Calculated properties

HfCl4 adsorbate on a hydroxylated TiO2(001) anatase surface with a terminal OH coverage of 4.7 per nm², molecular adsorbate, areal density 0.78 nm⁻²
functional: RPA@PBEsol//r2SCAN+rVV10
remark: not checked against measurements; the real surface's reconstruction is left out
adsorption energy (negative if bound): -1.52 eV

NH3 adsorbed on hydroxylated α-Al2O3(1-102), with 4.1 terminal OH and 4.1 bridging OH per nm², coverage 0.82 per nm², intact
functional: r2SCAN+rVV10
remark: not checked against measurements
adsorption energy (negative if bound): -1.99 eV

pyridine adsorbed on dried amorphous SiO2, with strained, exposed Si and 1.4 free OH per nm², coverage 0.69 per nm², intact
functional: ωB97M-V//r2SCAN+rVV10
remark: the same calculation in r2SCAN+rVV10 missed its lab check; one small patch, and a learned potential made the glass; the surface is metastable, as it has a lower form
adsorption energy (negative if bound): -1.83 eV

H2O/hydroxylated β-Ga2O3(010) with terminal and bridging OH coverages of 5.8 and 5.8 nm⁻² respectively, molecular adsorbate, areal density 0.73 nm⁻²
functional: RPA+rSE@PBEsol//r2SCAN+rVV10
remark: not checked against measurements
adsorption energy (negative if bound): -0.93 eV

cyclo[CH(CH2CH3)CH2CH2CH2CH2CH2] adsorbed on Mo(110)
functional: optB88-vdW//rev-vdW-DF2
remark: the same calculation in rev-vdW-DF2 missed its lab check
adsorption energy (negative if bound): -0.94 eV
formation energy (against CH4(g) and H2(g)): 4.08 eV

trifluoroacetylacetone (enol) adsorbed on Si0.5Ge0.5(100)-(2×1), with one H on each dimer atom, molecular adsorbate, areal density 0.82 nm⁻²
functional: r2SCAN+rVV10
remark: not checked against measurements; one random arrangement of the alloy; at best metastable, as a reacted form is lower in r2SCAN+rVV10
adsorption energy (negative if bound): -0.40 eV

Ta(OEt)5 adsorbed on bare Cu(111), coverage 0.67 per nm², intact
functional: vdW-DF2
remark: the same calculation in r2SCAN+rVV10 missed its lab check; counts from the monomer, though the vapour can be largely dimers
adsorption energy (negative if bound): -0.84 eV

dimethylaminosilane (DMAS) adsorbed on a bare Al(111) slab, molecular adsorbate, areal density 0.91 nm⁻²
functional: r2SCAN+rVV10
remark: this method missed its lab check
adsorption energy (negative if bound): -0.65 eV

XeF2 adsorption on OH- and H-covered Si(100)-2×1, one OH and one H per dimer, all OH on the same side of the row, molecular adsorbate, areal density 0.85 nm⁻²
functional: r2SCAN+rVV10
remark: not checked against measurements; at best metastable, as a reacted form is lower in r2SCAN+rVV10
adsorption energy (negative if bound): -0.46 eV

SiClF3 on the Si-terminated C49-TiSi2(021) surface (a < c < b)
functional: optB88-vdW//rev-vdW-DF2
remark: the same calculation in rev-vdW-DF2 missed its lab check
adsorption energy (negative if bound): -0.32 eV
formation energy (against HF(g), SiH4(g), HCl(g) and H2(g)): -5.14 eV

Al(CH3CH(CH2)CH3)2(acac) adsorbed on Al-terminated θ-CuAl2(001), acac: acetylacetonate
functional: RPBE//rev-vdW-DF2
remark: the same calculation in rev-vdW-DF2 missed its lab check
adsorption energy (negative if bound): 0.09 eV
formation energy (against Al(s), CH4(g), H2O(g) and H2(g)): 11.01 eV

SiMe3Cl adsorbed on amorphous HfO2 with 6.7 OH per nm², molecular adsorbate, areal density 0.84 nm⁻²
functional: rev-vdW-DF2//r2SCAN+rVV10
remark: not checked against measurements; one small patch, and a learned potential made the glass
adsorption energy (negative if bound): -0.72 eV

SiH3N(CH3)2 adsorbed on tetragonal MoSi2(110) with mixed Mo/Si termination
functional: RPBE//rev-vdW-DF2
remark: the same calculation in rev-vdW-DF2 missed its lab check; some starts fell apart, so it may be short-lived
adsorption energy (negative if bound): -0.54 eV
formation energy (against CH4(g), NH3(g), SiH4(g) and H2(g)): 1.59 eV

ZrCl4 on clean Cu2O(111), molecular adsorbate, areal density 0.81 nm⁻²
functional: r2SCAN+rVV10
remark: not checked against measurements; partly dissociated, with a bond stretched by over 18%; the gap nearly closes, so it's sensitive to the cell and method; a bond of the surface opens
adsorption energy (negative if bound): -3.94 eV

Al(CH3CH(CH2)CH3)3 adsorbed on Al-terminated γ-TiAl(110)
functional: r2SCAN+rVV10//rev-vdW-DF2
remark: the same calculation in rev-vdW-DF2 missed its lab check; some starts fell apart, so it may be short-lived; the slab's lower magnetic state isn't used
adsorption energy (negative if bound): -1.29 eV
formation energy (against Al(s), CH4(g) and H2(g)): 7.48 eV

C6H6 on N/Ti-terminated TiN(100)
functional: RPBE//rev-vdW-DF2
remark: the same calculation in rev-vdW-DF2 missed its lab check
adsorption energy (negative if bound): 0.36 eV
formation energy (against CH4(g) and H2(g)): 7.36 eV

SiH4 adsorbed on a free monolayer of MoS2, with one top S in 16 missing, coverage 0.72 per nm², intact
functional: HSE06-D3//r2SCAN+rVV10
remark: not checked against measurements
adsorption energy (negative if bound): -0.30 eV

SiH2 on clean RuAl(110), molecular adsorbate, areal density 1.00 nm⁻²
functional: rev-vdW-DF2
remark: the same calculation in r2SCAN+rVV10 missed its lab check; at best metastable, as a reacted form is lower in r2SCAN+rVV10
adsorption energy (negative if bound): -3.92 eV

Cl_ad on W(110)
functional: RPBE//rev-vdW-DF2
remark: the same calculation in rev-vdW-DF2 missed its lab check
adsorption energy (negative if bound): -3.68 eV
formation energy (against HCl(g) and H2(g)): -1.48 eV

ClF3 adsorbed on bare monoclinic ZrO2(-111), coverage 0.75 per nm², intact
functional: HSE06-D3//r2SCAN+rVV10
remark: not checked against measurements; at best metastable, as a reacted form is lower in r2SCAN+rVV10
adsorption energy (negative if bound): -1.53 eV

Hf(OEt)4 adsorbed on 4H-SiC(0001), with one OH on each top Si atom, molecular adsorbate, areal density 0.56 nm⁻²
functional: rev-vdW-DF2//r2SCAN+rVV10
remark: not checked against measurements; an idealized termination; counts from the monomer, though the vapour can be largely dimers; at best metastable, as a reacted form is lower in r2SCAN+rVV10
adsorption energy (negative if bound): -1.05 eV

adsorbed Al(CH3CH(CH2)CH3)3 on the aluminum-terminated (110) surface of Al3Ta
functional: rev-vdW-DF2
remark: this method missed its lab check; some starts fell apart, so it may be short-lived
adsorption energy (negative if bound): -1.21 eV
formation energy (against Al(s), CH4(g) and H2(g)): 6.60 eV

H* on clean Pd(111), at an adsorbate coverage of 0.95 per square nanometre
functional: r2SCAN+rVV10
remark: this method missed its lab check
adsorption energy (negative if bound): -3.03 eV
adsorption energy (against half a free H2 molecule): -0.70 eV

CH3CH2I on CH3-precovered Ru(0001) (5.9 CH3/nm²), in-plane cell area 1.02 nm²
functional: optB88-vdW//rev-vdW-DF2
remark: the same calculation in rev-vdW-DF2 missed its lab check on clean surfaces
adsorption energy (negative if bound): -1.02 eV
change in adsorption energy from the clean surface (positive if weaker): 0.38 eV

XeF2 adsorbed on hydroxylated bixbyite Y2O3(111), with 3.1 bridging OH per nm², coverage 0.52 per nm², intact
functional: rev-vdW-DF2//r2SCAN+rVV10
remark: not checked against measurements; at best metastable, as a reacted form is lower in r2SCAN+rVV10
adsorption energy (negative if bound): -0.56 eV

SiH3(NiPr2) adsorbed on bare AlN(10-10), coverage 1.08 per nm², intact
functional: rev-vdW-DF2//r2SCAN+rVV10
remark: not checked against measurements; at best metastable, as a reacted form is lower in r2SCAN+rVV10
adsorption energy (negative if bound): -1.43 eV

H2 adsorbed on bare Rh(111), coverage 1.01 per nm², intact
functional: r2SCAN+rVV10
remark: this method missed its lab check; partly dissociated, with a bond stretched by over 18%; at best metastable, as a reacted form is lower in r2SCAN+rVV10
adsorption energy (negative if bound): -0.64 eV

H2O on O/Ir(111) at an O precoverage of 9.7 atoms/nm², in-plane cell area 1.03 nm²
functional: r2SCAN+rVV10//rev-vdW-DF2
remark: the same calculation in rev-vdW-DF2 missed its lab check on clean surfaces; the layer rearranges into a higher form than its reference, and a lower one may exist; the search may have missed a lower arrangement of the layer
adsorption energy (negative if bound): -0.54 eV
change in adsorption energy from the clean surface (positive if weaker): 0.16 eV

acetylacetone (enol) adsorbed on bare monoclinic WO3(001), molecular adsorbate, areal density 0.92 nm⁻²
functional: r2SCAN+rVV10
adsorption energy (negative if bound): -1.41 eV

(2,4-dimethylpentadienyl)(ethylcyclopentadienyl)ruthenium adsorbed on Co(0001), with a full layer of H in fcc hollows, molecular adsorbate, areal density 1.19 nm⁻²
functional: rev-vdW-DF2
remark: not checked against measurements
adsorption energy (negative if bound): -0.87 eV

HCl adsorbed on Si-terminated PtSi(011) (axes b < a < c)
functional: RPBE//rev-vdW-DF2
remark: the same calculation in rev-vdW-DF2 missed its lab check
adsorption energy (negative if bound): 0.05 eV

trimethyl(pyrrolidino)silane adsorbed on diamond(100)-(2×1), with one H on each dimer atom, molecular adsorbate, areal density 0.99 nm⁻²
functional: RPBE-D3//r2SCAN+rVV10
remark: not checked against measurements
adsorption energy (negative if bound): -0.61 eV